DFT results

crystal & system & theory & proportion of C 2p character in the extra electron's orbital at the fragmented anion geometry [%] & proportion of O 2p character in the extra electron's orbital at the fragmented anion geometry [%] & rms radius of the added electron's orbital after fragmentation of the anion [Å] \\
\hline
gaseous Zr(OMe)4(OMe2) & name: (dimethyl ether)tetramethoxozirconium & ωB97M-V//ωB97X-D3(BJ) & 69 & 25 & 1.5 \\